According to PBEsol, Sr₂ZrTaO₆ [Fm3̄m, No. 225] (remark: without LO-TO splitting) has a highest zone-center phonon frequency of 822 cm⁻¹. At the PBEsol level, hexagonal-diamond Ge [P63/mmc] shows a lowest optical phonon at the zone centre (negative if imaginary) of 50.83 cm⁻¹. At the SevenNet-0+D3(BJ) (machine-learned potential) level, Ti₂SnSiO₈ [Imm2, No. 44] shows a shear modulus (Hill average) of 100.7 GPa, a Young's modulus (Hill average) of 262.1 GPa, a Poisson's ratio (Hill average) of 0.301, a longitudinal speed of sound in a polycrystal of 8.418 km/s, a transverse speed of sound in a polycrystal of 4.489 km/s and an elastic Debye temperature of 687.1 K. At the HSE06 level, Sc2SSe2 [I41md] (at 2 GPa) shows a theoretical smallest direct gap of 3.044 eV and a median energy of the optical transitions of 6.224 eV.